Computed values

Nb2Rh3Ir3 (Pmmm, No. 47); DFT (r2SCAN); plasma frequency 5.47 eV; rms Fermi velocity 6.66 ×10⁵ m/s; resistivity times mean free path 11.6 ×10⁻¹⁶ Ω m²; lowest plasma frequency 5.13 eV; highest plasma frequency 5.68 eV; resistivity times mean free path along best axis 10.7 ×10⁻¹⁶ Ω m²
NaMg3(HPO4)2(PO4) (C2/c); r2SCAN shifted to the HSE06 gap; onset of direct absorption at 1 per μm 7.99 eV; calculated onset above band gap 0.56 eV; onset of direct absorption at 10 per μm 9.14 eV; direct absorption at 589 nm 0.00 per μm; efficiency of an ideal solar cell 0.5 μm thick by direct absorption 0.0 %
Sr2Pd3Sn (R-3m, No. 166); DFT (r2SCAN); nearest neighbours (Pd–Sn) 2.77 Å; nearest neighbours (Sr–Pd) 3.20 Å
ScMgPd2Al2 (P-3m1, No. 164); DFT (r2SCAN); absorption of a small sphere in water (400 to 700 nm) 23 μm²/μm³; absorption of a small sphere in water (700 to 1350 nm) 5.4 μm²/μm³
Ce2InS5 (Pbam, No. 55); DFT (r2SCAN); nearest neighbours (In–S) 2.60 Å; nearest neighbours (Ce–S) 2.83 Å
Sc5Ir2Au2 (Cmce, No. 64); DFT (r2SCAN); states at Fermi level with spin-orbit coupling 0.66 per eV per atom
SrPdPtGa2 (P4/nmm, No. 129); DFT (r2SCAN); resistivity times mean free path along worst axis 30.9 ×10⁻¹⁶ Ω m²
Ca2TaMoO6 (P21/m, No. 11); r2SCAN+U; bulk modulus 172 GPa
La5Ni2Ga (I4/mcm, No. 140); DFT (r2SCAN); nearest neighbours (Ni–Ni) 2.74 Å; nearest neighbours (La–Ni) 2.95 Å; nearest neighbours (La–Ga) 3.35 Å
CaMg5Pt2 (Immm, No. 71); DFT (r2SCAN); volume 21.6 Å³ per atom
InSb (P42/mnm, No. 136); r2SCAN+rVV10 shifted to the HSE06 gap; calculated onset above band gap 0.12 eV; onset of direct absorption at 10 per μm 1.94 eV; direct absorption at 589 nm 13 per μm; efficiency of an ideal solar cell 0.5 μm thick by direct absorption 9.7 %
BaAg2CuF6 (P21/c, No. 14); r2SCAN+U; field gradient Vzz (Ag) 7.01 ×10²¹ V/m²; field gradient's asymmetry (Ag) 0.75; field gradient Vzz (Ba) 9.44 ×10²¹ V/m²; field gradient's asymmetry (Ba) 0.16; quadrupole coupling size (Ba) 53.9 MHz; highest NQR line (Ba) 27.0 MHz